Calculated properties

According to r2SCAN+rVV10, a single Al adatom at an A step (with a square microfacet), with Sb in every second site of its edge, of Al(111) (remark: this method missed its lab check on metal adatoms; the added element's arrangement is assumed; one such structure, met by chance) has an adsorption energy from the free atom, once it has entered or rearranged the surface of -4.118 eV. At the r2SCAN+rVV10 level, a single Ir atom adsorbed on the Au(111) surface at a biaxial tensile strain of 3% (remark: this method missed its lab check on metal adatoms; functionals disagree on its spin; one such structure, met by chance) shows an adsorption energy from the free atom, once it has entered or rearranged the surface of -5.265 eV. According to DFT (PBEsol), an isolated Pt adatom on Pt(111) with 0.25 ML I (remark: the same calculation in r2SCAN+rVV10 missed its lab check on metal adatoms; the added element's arrangement is assumed; one such structure, met by chance) has an adsorption energy from the free atom, once it has entered or rearranged the surface of -5.848 eV.